First-principles data

| Crystal | Symmetry | Method | Result |
|---|---|---|---|
| pyrite-type CdS2 | Pa-3 | HSE06 hybrid DFT | calculated direct gap Eg^dir 2.47 eV |
| Na2HgSnS4 | I-4, #82 | HSEsol | calculated direct gap Eg^dir 2.59 eV; calculated Eg (with SOC) 2.58 eV; density ρ 3.89 g/cc; energy above the convex hull of competing phases 27 meV/atom |